Simulation summary

HSE run on monoclinic AuCu₆In₂ (space group C2/m, monoclinic) finished: volume = 14.7 Å³/atom